First-principles data

low-density amorphous InGaZnO₄ (4.75 g/cm³), Zn atom (bonded to 4 O at 1.89 to 2.10 Å), defect-free, melt-quenched sample 5 by LAK on r²SCAN geometries (remark: such values missed their lab check; a learned potential made the glass) -> ⁶⁷Zn quadrupolar coupling constant C_Q -26.3 MHz